First-principles data

[hybrid DFT (HSE06)] diamond cubic Si [Fd-3m], C on Si's site next to interstitial Cu, net spin 0 μB at charge +1 and 1 μB at charge 0 (remark: one charge is never the lowest (negative U); the pair isn't bound at some charges; such barriers missed their lab check, and real ones can be far lower): ΔE_b for e⁻ capture (Marcus), initial charge state +1 = 0.11 eV
[HISS] alpha-quartz SiO2 [P3221], Si-site Al, total spin moment of 1 μB in the 0 charge state and 0 μB in the -1 charge state (remark: other motions may carry the capture; the carrier moves to other atoms on the way, and a lower barrier may exist; such barriers missed their lab check, and real ones can be far lower): hole capture barrier from Marcus theory (initial charge state -1) = 0.03 eV
[hybrid DFT (HSE06)] β-Si3N4 [P63/m], C in an interstitial position, spin magnetic moments of 1 and 0 μB in charge states -1 and -2, respectively, metastable in charge state -1 (remark: other motions may carry the capture; such barriers missed their lab check, and real ones can be far lower): ΔE_b for e⁻ capture (Marcus), initial charge state -1 = 0.37 eV
[DD-r²SCAN] monoclinic ZrO2 [P21/c], O-site Te, 3-fold Zr-coordinated O site, mean distance 2.09 Å, total magnetic moment 0 μB for q = +2 and 1 μB for q = +1, metastable configuration for q = +1 (remark: it has rearranged away from the named sites; one charge is never the lowest (negative U); such barriers missed their lab check, and real ones can be far lower): ΔE_b for e⁻ capture (Marcus), initial charge state +2 = 0.08 eV
[DFT (r2SCAN)] wurtzite GaN [P63mc], Ga-site As, total spin moment of 1 μB in the +1 charge state and 0 μB in the 0 charge state (remark: one charge is never the lowest (negative U); one vibration describes it poorly; from an extrapolated curve; such barriers missed their lab check, and real ones can be far lower): ΔE_b for e⁻ capture (Marcus), initial charge state +1 = 0.08 eV, ΔE_b for hole capture, q = 0 (classical, from potential energy curves along the configuration coordinate) = 0.18 eV, hole capture barrier from Marcus theory (initial charge state 0) = 0.20 eV
[DFT (r2SCAN)] monoclinic HfO2, Hf-site Ta, total spin moment of 1 μB in the 0 charge state and 2 μB in the -1 charge state (remark: from an extrapolated curve; such barriers missed their lab check, and real ones can be far lower): ΔE_b for e⁻ capture (Marcus), initial charge state 0 = 0.07 eV
[DD-r²SCAN] 4H-SiC, Fe in an interstitial position, spin magnetic moments of 0 and 1 μB in charge states +2 and +1, respectively, metastable in charge state +1 (remark: a lower electronic state was found; such barriers missed their lab check, and real ones can be far lower): ΔE_b for e⁻ capture (Marcus), initial charge state +2 = 1.84 eV, ΔE_b for hole capture, q = +1 (classical, from potential energy curves along the configuration coordinate) = 0.43 eV, hole capture barrier from Marcus theory (initial charge state +1) = 0.47 eV
[DFT (r2SCAN)] zinc-blende SiGe [F-43m], interstitial Ge, an ordered alloy, net spin 1 μB at charge +1 and 0 μB at charge 0, in a metastable form at charge +1 (remark: one charge is never the lowest (negative U); the same atoms are lower as another defect; one vibration describes it poorly; one charge would lose its carrier to a band; from an extrapolated curve; such barriers missed their lab check, and real ones can be far lower): ΔE_b for e⁻ capture (Marcus), initial charge state +1 = 0.14 eV, hole capture barrier from Marcus theory (initial charge state 0) = 0.10 eV